DFT (PBEsol) gives tetragonal FeInZr$_{2}$ (P4/mmm, no. 123) (remark: doubtful) a mean Fermi speed of 2.842 10⁵ m/s.
HSE06 hybrid DFT gives cubic AlMo (Fd$\bar{3}$m, no. 227) (remark: doubtful) a mean Fermi speed of 5.755 10⁵ m/s.
HSE06 hybrid DFT predicts that rhombohedral CuRuZn$_{2}$ (R$\bar{3}$m, no. 166) has a mean Fermi speed of 6.976 10⁵ m/s.
r²SCAN+SOC predicts that tetragonal Al$_{2}$RhTa (P4/mmm, no. 123) (remark: doubtful) has a mean Fermi speed of 5.321 10⁵ m/s.
HSE06 hybrid DFT predicts that rhombohedral BaGeRhSr (R3m, no. 160) (remark: doubtful) has a mean Fermi speed of 2.888 10⁵ m/s.
r2SCAN meta-GGA predicts that hexagonal PtTe (P6$_{3}$/mmc, no. 194) (remark: doubtful) has a mean Fermi speed of 6.442 10⁵ m/s.
HSE06 hybrid DFT gives tetra-auricupride (AuCu) (remark: doubtful) a mean Fermi speed of 13.53 10⁵ m/s.
WC predicts that tetragonal Sc$_{2}$ZnZr (P4/mmm, no. 123) (remark: doubtful) has a mean Fermi speed of 2.243 10⁵ m/s.